First-principles data

Within GGA-PBEsol, the (001) surface plane of ordered Sn0.5Ge0.5O2 (P-42_1m) (d_slab = 18.3 Å) is found to have an electron affinity of 5.74 eV.